DFT-r2SCAN run on BaMg2F6 (barium magnesium fluoride) [P4/mmm], at 300 K finished: frequency at 50% cumulative lattice thermal conductivity = 54 1/cm, frequency at 90% cumulative lattice thermal conductivity = 292 1/cm
DFT-r2SCAN run on Ba2AlRuO6 [R-3m], at 300 K finished: frequency at 50% cumulative lattice thermal conductivity = 61 1/cm, frequency at 90% cumulative lattice thermal conductivity = 246 1/cm
DFT-r2SCAN run on NdPO4 [P6222], at 600 K finished: frequency at 50% cumulative lattice thermal conductivity = 57 1/cm, frequency at 90% cumulative lattice thermal conductivity = 198 1/cm
DFT-r2SCAN run on scheelite-type lithium ytterbium tetrafluoride, at 600 K finished: frequency at 50% cumulative lattice thermal conductivity = 46 1/cm, frequency at 90% cumulative lattice thermal conductivity = 212 1/cm
r2SCAN+rVV10 run on BaSm2S4 (barium samarium sulfide) [Pnma], at 600 K finished: frequency at 50% cumulative lattice thermal conductivity = 42 1/cm, frequency at 90% cumulative lattice thermal conductivity = 101 1/cm
DFT-r2SCAN run on ordered Sc0.5Al0.5N [Pmc21], at 300 K finished: frequency at 50% cumulative lattice thermal conductivity = 132 1/cm, frequency at 90% cumulative lattice thermal conductivity = 303 1/cm
r2SCAN+rVV10 run on SiSe2 (silicon(IV) selenide) [I-42d], at 600 K finished: frequency at 50% cumulative lattice thermal conductivity = 50 1/cm, frequency at 90% cumulative lattice thermal conductivity = 139 1/cm
r2SCAN+U+rVV10 run on CaMn3Cl8 (calcium manganese chloride) [R-3m], at 300 K finished: frequency at 50% cumulative lattice thermal conductivity = 47 1/cm, frequency at 90% cumulative lattice thermal conductivity = 105 1/cm
DFT-r2SCAN run on BiInO3 [R-3], at 300 K finished: frequency at 50% cumulative lattice thermal conductivity = 43 1/cm, frequency at 90% cumulative lattice thermal conductivity = 231 1/cm
r2SCAN+rVV10 run on LaPS4 [I41/acd], at 600 K finished: frequency at 50% cumulative lattice thermal conductivity = 28 1/cm, frequency at 90% cumulative lattice thermal conductivity = 62 1/cm
r2SCAN+U run on CuNiFe4O8 [C2/m], at 300 K finished: frequency at 50% cumulative lattice thermal conductivity = 71 1/cm, frequency at 90% cumulative lattice thermal conductivity = 177 1/cm
DFT-r2SCAN run on Al2(SeO3)3 (aluminium selenite) [P63/m], at 300 K finished: frequency at 50% cumulative lattice thermal conductivity = 55 1/cm, frequency at 90% cumulative lattice thermal conductivity = 120 1/cm